r2SCAN-D4//ωB97X-D3(BJ) run on gas-phase DEA reaction MoCl₂ + e⁻ → MoCl⁻ + Cl (remark: not checked against measurements; a ground state's spin is unsure) finished: thermodynamic threshold (T = 0 K) = 2.79 eV
HSE06 run on rutile tin(IV) oxide (P4₂/mnm), vacant O site (VO), lowest-energy configuration for each charge state (remark: the supercell may bias an open shell's anisotropy; a charge isn't stable at this strain; not checked against measurements) finished: (+2/+1) charge transition level above the VBM at -2% biaxial strain in the (001) plane = 2.487 eV
binary-encounter-Bethe (BEB) theory on Hartree-Fock orbitals with an ωB97M-V threshold run on gaseous RuH, name: ruthenium monohydride (remark: not checked against measurements; its ionization threshold is unsure; Hartree-Fock's electronic state may differ from DFT's) finished: Maxwell-averaged electron ionisation rate coefficient ⟨σv⟩ at Te = 2 eV = 4.7e-16 m³/s, Maxwell-averaged electron ionisation rate coefficient ⟨σv⟩ at Te = 3 eV = 2.9e-15 m³/s, Maxwell-averaged electron ionisation rate coefficient ⟨σv⟩ at Te = 5 eV = 1.5e-14 m³/s, Maxwell-averaged electron ionisation rate coefficient ⟨σv⟩ at Te = 10 eV = 6e-14 m³/s
r2SCAN+rVV10 run on α-cristobalite SiO2(101) with 4.9 NH2 per nm², loss peak (mostly the scissor of NH2 bonded to Si; the higher in wavenumber of 2 such) in the infrared difference spectrum (after less before, reacting groups only, field normal to the surface, 20 cm-1 line width) of the step N-H* + Hf(NEtMe)4 → N-Hf(NEtMe)3* + HNEtMe, 1.6 nm² cell (remark: not checked against measurements; one of several forms of this termination; the product may have lower forms) finished: magnitude of the negative IR difference peak per cell, as the intensity of one line of equal height = 18 km/mol
LAK on r2SCAN geometries run on amorphous InGaZnO4 of low density (5.53 g/cm³), O atom (bonded to 2 In and 1 Ga; 3.09 Å from the defect) at an O vacancy (charge 0; the missing O was bonded to 1 In, 1 Ga and 2 Zn; nearest metals Ga at 1.6 Å, Zn at 1.8 Å, In at 2.2 Å, Zn at 2.6 Å and Ga at 3.5 Å) (remark: such values missed their lab check; a learned potential made the glass) finished: NQCC C_Q for ¹⁷O = 3.12 MHz
r2SCAN-D4//ωB97X-D3(BJ) run on intermediate in the gas-phase ligand-exchange reaction MoO₂Br₂ + AlCl₃ → MoO₂BrCl + AlBrCl₂, singlet, with both the reactant and the product bonds (remark: not checked against measurements) finished: enthalpy relative to the separated reactants at 298 K = -40.5 kJ/mol
HSE06 on r2SCAN geometries run on amorphous In-Ga-Zn oxide (In:Ga:Zn = 2:2:1), O atom (bonded to 3 In at 2.00 to 2.10 Å), defect-free, quenched sample 1 (remark: such values missed their lab check; a learned potential made the glass) finished: NQCC C_Q for ¹⁷O = 4.72 MHz
HSE06 run on Σ99 (557)[1-10] symmetric tilt grain boundary in diamond-cubic Ge (remark: from thin grains and few k-points, so it can be tenths of an eV off; a lower structure may exist; may depend on the cell's size) finished: calculated band gap Eg = 0.85 eV, highest occupied level relative to the bulk valence band maximum = -0.19 eV, lowest unoccupied level minus the bulk CBM = -0.06 eV
harmonic transition-state theory on rev-vdW-DF2 run on *AlHF → *AlH + *F over Mo(110) (remark: this method missed its lab check on barriers) finished: log10 of the forward rate coefficient in s⁻¹ at 200 °C = 1.1, log10 of the forward rate coefficient in s⁻¹ at 300 °C = 3.1, log10 of the forward rate coefficient in s⁻¹ at 400 °C = 4.6, 300 °C reverse rate constant per site at unit coverages, log10(k/s⁻¹) = 9.4
HSE06 run on wurtzite CdS (P63mc), interstitial Ru (remark: a lower state may be missing; this method missed its lab check) finished: lowest value of q among the stable charge states = 0.00 e
HSE06+rVV10 on r2SCAN+rVV10 geometries run on one Hf atom on free-standing monolayer h-BN with a single B vacancy whose 3 rim atoms are replaced by O (remark: not checked against measurements) finished: permeation barrier across the sheet, referenced to the landing site = 2.19 eV
ωB97X-D3(BJ) run on gaseous Me2SO2⁺, doublet, cation of: dimethyl sulfone finished: carbon–hydrogen bond length = 1.092 Å, sulfur–carbon bond length = 1.777 Å, shortest S–O bond = 1.413 Å, r_max(S–O) = 1.553 Å
scalar-relativistic r2SCAN run on an isolated pair of neutral He and Ag atoms, lowest electronic state found, positive if the Ag end is positive finished: μ(R = 0.07 Å) = -0.33 D, μ(R = 0.1 Å) = -0.35 D, μ(R = 0.125 Å) = -0.39 D, μ(R = 0.15 Å) = -0.41 D, μ(R = 0.2 Å) = -0.40 D, μ(R = 0.25 Å) = -0.37 D
B2GP-PLYP-D3(BJ)//ωB97X-D3(BJ) run on InCl₂⁻ formation through loss of neutral AsH₃ in DEA to gaseous InCl₂(AsH₃) (remark: not checked against measurements) finished: thermodynamic threshold (T = 0 K) = -2.92 eV
HSE06+rVV10 on r2SCAN+rVV10 geometries run on one calcium atom on a suspended hexagonal BN single layer with one boron monovacancy, adsorption site, 71-atom periodic sheet finished: HOMO energy relative to the vacuum level on the atom's side = -4.91 eV, bottom empty electronic level, measured from the vacuum level on the side where the atom sits = -3.69 eV
B3LYP-D4/C-PCM run on second intermediate in the aqueous cleavage of the Si-N bond of Si(NH2)3-NHSiH3 (a cluster model of silicon nitride) by HF2⁻ with NH4⁺, 3 further explicit waters, etchant at 1 mol/L, its parts already together, associative path; at this point: adduct finished: Si(central)–N(leaving) bond length = 1.857 Å, length of the new Si-F bond = 1.706 Å, bond angle between the newly attached and departing groups = 89 deg
rev-vdW-DF2 run on CH₃C(CH)OH on the Ru/Si-terminated CsCl-type RuSi(110) surface (remark: this method missed its lab check) finished: ΔEf (vs. CH₄(g), H₂O(g), H₂(g)) = 3.01 eV
B2GP-PLYP-D3(BJ)//ωB97X-D3(BJ) run on the gas-phase dissociative electron attachment e⁻ + V(NH2)3 → V(NH2)2⁻ + NH2 (remark: not checked against measurements; a ground state's spin is unsure) finished: thermodynamic threshold (T = 0 K) = 3.17 eV
r2SCAN+rVV10//rev-vdW-DF2 run on elementary step CHNH₂(ad) → NH₂(ad) + CH(ad) on ε-TaN(101̄1) terminated by N atoms (remark: not checked against measurements) finished: reaction energy E_rxn, non-interacting separate adsorbates = -1.72 eV
ωB97M(2)//PBE0-D3(BJ) run on gas-phase reaction GeMe2F2 → GeMe2F + F finished: ΔH_diss(298 K) of the bond = 559.8 kJ/mol
DD-r2SCAN run on corundum (aluminum(III) oxide), interstitial W (Wᵢ), lowest-energy configuration for each charge state (remark: not checked against measurements) finished: relaxation volume (charge state +1, electron reservoir at the VBM) = 19.3 Å³, relaxation volume of the defect with charge +1, electron chemical potential at the CBM = 27.3 Å³
rev-vdW-DF2 run on cyclo[C(CCH3)CHCHCHCH] adsorbed on Si-terminated CoSi2(111) finished: net charge of the adsorbed species by Bader analysis = -1.30 e, ΔΦ upon adsorption (1 adsorbate per 1.12 nm²) = -0.81 eV, highest adsorbate normal-mode frequency (harmonic approximation) = 3119 cm⁻¹
PBEsol run on titanium monoaluminide (P4/mmm), randomly placed Ti vacancies, defect-to-lattice-site ratio 5.9:100, corresponding to 12% of the titanium positions (remark: a cell changed shape, which a film might not allow) finished: mass per unit volume = 3.70 g/cm^3, volumetric strain with respect to the ideal crystal with an equal number of sites (error bar of at least 0.5 percentage points) = -1.6 %
optB88-vdW//rev-vdW-DF2 run on Al(CH3CH(CH2)CH3)2(CH2CHCH2) adsorbed on Al/Ir-terminated IrAl(110) (remark: the same calculation in rev-vdW-DF2 missed its lab check; a pose with a barely broken bond is lower; some starts fell apart, so it may be short-lived) finished: adsorption energy E_ads (negative = bound) = -2.78 eV, ΔEf (vs. Al(s), CH₄(g), H₂(g)) = 5.46 eV
ωB97X-D3(BJ) run on gaseous SiBr4⁻, doublet, anion of: silicon tetrabromide finished: shortest centre–ligand Si–Br bond distance = 2.274 Å, maximum centre-to-ligand Si–Br distance = 2.427 Å, Br-Si-Br bond angle (min.) = 99 deg, largest Br–Si–Br bond angle = 152 deg
ωB97X-D3(BJ) run on gaseous GaHCl2⁺, doublet, cation of: dichlorohydridogallium finished: harmonic vibrational wavenumber (mode 1 of 6, in increasing order) = 207 cm⁻¹, harmonic vibrational wavenumber (mode 2 of 6, in increasing order) = 269 cm⁻¹, harmonic vibrational wavenumber (mode 3 of 6, in increasing order) = 441 cm⁻¹, harmonic vibrational wavenumber (mode 4 of 6, in increasing order) = 448 cm⁻¹, harmonic vibrational wavenumber (mode 5 of 6, in increasing order) = 487 cm⁻¹, harmonic vibrational wavenumber (mode 6 of 6, in increasing order) = 2194 cm⁻¹
ωB97M-V//ωB97X-D3(BJ) run on gas-phase reaction MoOF4 + SiH(NH2)3 → MoH(O)F3 + SiF(NH2)3, second reactant: a molecular model of a hydride on nitride; surface modeled: silicon nitride (remark: not checked against measurements; another of the model's groups binds in the highest saddle, which may lie too low) finished: activation enthalpy ΔH‡ at 298 K for the singlet pathway from isolated reactants = 19.8 kJ/mol
HSE06 on r2SCAN geometries run on In-Ga-Zn oxide (amorphous, 3:2:1 metal atomic ratio), O atom (bonded to 2 In, 1 Ga and 1 Zn; 3.89 Å from the defect) at an O vacancy holding one H (charge +1; as H on metal; the missing O was bonded to 3 In and 1 Ga; nearest metals In at 1.9 Å, In at 2.2 Å, In at 2.6 Å, Ga at 2.7 Å and In at 3.8 Å) (remark: such values missed their lab check; a learned potential made the glass) finished: NQCC C_Q for ¹⁷O = -2.87 MHz
r2SCAN run on F_O in amorphous In-Zn oxide (In:Zn = 1:5), charge -1, as a fluoride ion, with two electrons trapped near it, with F bonded to Zn at 2.01 Å, Zn at 2.06 Å, Zn at 2.20 Å (remark: a learned potential made the glass; in a larger cell the conduction band may take its electrons) finished: maximum harmonic wavenumber ν̃_max of the defect atoms, host held fixed = 346 cm⁻¹, q_Bader of that F = -0.81 e
r2SCAN-D4//ωB97X-D3(BJ) run on gas-phase reaction MoOF4 + Si(NH2)(OSiH3)3 → MoO(NHSi(OSiH3)3)F3 + HF, second reactant: a molecular model of an amino group on oxide; surface modeled: silicon oxynitride (remark: not checked against measurements; the new group bends back onto the metal, which a surface may not allow) finished: enthalpy change of the reaction at 298 K = 24.0 kJ/mol
ωB97M-V/SMD//B3LYP-D4 with no outer waters run on [Ni(OH)₃(H₂O)₃]⁻ in aqueous solution, distorted octahedral, triplet finished: partial charge on Ni from IAO population analysis = 1.36 e, ⟨q_IAO⟩ of the OH ligands = -0.76 e, ⟨q_IAO⟩ of the H₂O ligands = -0.03 e, maximum hydrogen IAO charge = 0.416 e, spin population on Ni = 1.76
ωB97M-V with measured sublimation enthalpies run on reaction Ir(acac)3(g) + 9/2 N2H4(g) → Ir(s) + 9 HCN(g) + 6 CO(g) + 15 H2(g), acac: acetylacetonate (remark: this method missed its lab check) finished: enthalpy change of the reaction at 298 K = 13.67 eV